Simulation summary

monoclinic MgV₃O₇ [No. 8]
functional: r²SCAN+U
largest atomic moment: 0.71 μB
magnetisation: 0.00 T
lead of parallel spins over the best other order: -6 meV per magnetic atom

tetragonal VCr₃N [No. 129]
functional: r²SCAN
largest atomic moment: 2.35 μB
magnetisation: 0.00 T
size of the spin polarisation at Fermi level: 0.00 %
lead of parallel spins over the best other order: -153.2 meV per magnetic atom

B20 cobalt monogermanide [No. 198]
functional: r²SCAN
largest atomic moment: 0.49 μB
magnetisation: 0.00 T
size of the spin polarisation at Fermi level: 0.00 %
lead of parallel spins over the best other order: -35.2 meV per magnetic atom

Ba3Sc2IrO9 [P-3m1]
functional: r²SCAN
largest atomic moment: 1.12 μB
magnetisation: 0.00 T
lead of parallel spins over the best other order: -35 meV per magnetic atom

monoclinic Lu₂CrSbO₇ [No. 15]
functional: r²SCAN+U
remark: the magnetic order is undecided
largest atomic moment: 2.45 μB
magnetisation: 0.27 T
lead of parallel spins over the best other order: 0.0 meV per magnetic atom

rhombohedral AlMoF₆ [No. 155]
functional: r²SCAN+U+rVV10
largest atomic moment: 1.74 μB
magnetisation: 0.00 T
lead of parallel spins over the best other order: -3 meV per magnetic atom

tetragonal Fe₂Co₇Al₂B₈ [No. 119]
functional: r²SCAN
largest atomic moment: 1.57 μB
magnetisation: 0.35 T
size of the spin polarisation at Fermi level: 19 %
lead of parallel spins over the best other order: 9 meV per magnetic atom

orthorhombic vanadium(III) fluoride [No. 63]
functional: r²SCAN
remark: the magnetic order is undecided
largest atomic moment: 1.53 μB
magnetisation: 0.40 T

orthorhombic Fe₅CoB₂ [No. 59]
functional: r²SCAN
largest atomic moment: 2.95 μB
magnetisation: 2.07 T
size of the spin polarisation at Fermi level: 30 %
lead of parallel spins over the best other order: 9 meV per magnetic atom

orthorhombic ScCo₂B₂ [No. 44]
functional: r²SCAN
largest atomic moment: 1.48 μB
magnetisation: 0.00 T
size of the spin polarisation at Fermi level: 0.00 %
lead of parallel spins over the best other order: -35 meV per magnetic atom

rhombohedral CoPtO₃ [No. 148]
functional: r²SCAN
largest atomic moment: 2.48 μB
magnetisation: 0.00 T
lead of parallel spins over the best other order: -4 meV per magnetic atom

orthorhombic RbGdTi₂O₆ [No. 36]
functional: HSE06
remark: the magnetic order is undecided
largest atomic moment: 6.88 μB
magnetisation: 0.00 T
lead of parallel spins over the best other order: -1 meV per magnetic atom

trigonal LiMnAlF₆ [No. 150]
functional: r²SCAN+U
remark: the magnetic order is undecided
largest atomic moment: 4.25 μB
magnetisation: 0.20 T
lead of parallel spins over the best other order: 0.0 meV per magnetic atom

inverse spinel nickel aluminate [No. 74]
functional: r²SCAN+U
largest atomic moment: 1.68 μB
magnetisation: 0.00 T
lead of parallel spins over the best other order: -7 meV per magnetic atom

triclinic Bi₂MnTiO₆ [No. 1]
functional: r²SCAN+U
largest atomic moment: 4.00 μB
magnetisation: 0.00 T
lead of parallel spins over the best other order: -2.1 meV per magnetic atom

trigonal SrMn₂O₃ [No. 164]
functional: r²SCAN+U
largest atomic moment: 4.31 μB
magnetisation: 0.00 T
lead of parallel spins over the best other order: -38 meV per magnetic atom

orthorhombic ZrCoGe [No. 62]
functional: r²SCAN
largest atomic moment: 1.20 μB
magnetisation: 0.00 T
size of the spin polarisation at Fermi level: 0.00 %
lead of parallel spins over the best other order: -11 meV per magnetic atom

GdAgTi2O6 [Cmc21]
functional: r²SCAN
largest atomic moment: 6.87 μB
magnetisation: 0.00 T
lead of parallel spins over the best other order: -1 meV per magnetic atom

orthorhombic Cu₂AsO₄ [No. 62]
functional: r²SCAN+U
remark: the magnetic order is undecided
largest atomic moment: 0.69 μB
magnetisation: 0.00 T
lead of parallel spins over the best other order: -0.3 meV per magnetic atom

orthorhombic GdYC₄ [No. 65]
functional: r²SCAN
largest atomic moment: 6.88 μB
magnetisation: 0.00 T
size of the spin polarisation at Fermi level: 0.00 %
lead of parallel spins over the best other order: -17 meV per magnetic atom

cubic WCoSn [No. 216]
functional: r²SCAN
largest atomic moment: 0.49 μB
magnetisation: 0.23 T
size of the spin polarisation at Fermi level: 98 %
lead of parallel spins over the best other order: 27 meV per magnetic atom

hexagonal Mn₃Co₃GeSiP [No. 174]
functional: r²SCAN
largest atomic moment: 3.29 μB
magnetisation: 1.25 T
size of the spin polarisation at Fermi level: 49 %
lead of parallel spins over the best other order: 56 meV per magnetic atom

rhombohedral Mn₄AlSi₃ [No. 146]
functional: r²SCAN
largest atomic moment: 2.49 μB
magnetisation: 1.07 T
size of the spin polarisation at Fermi level: 71 %
lead of parallel spins over the best other order: 32 meV per magnetic atom

cubic CoNi₃H₈ [No. 221]
functional: r²SCAN
remark: the magnetic order is undecided
largest atomic moment: 0.23 μB
magnetisation: 0.00 T
size of the spin polarisation at Fermi level: 0.00 %
lead of parallel spins over the best other order: -1 meV per magnetic atom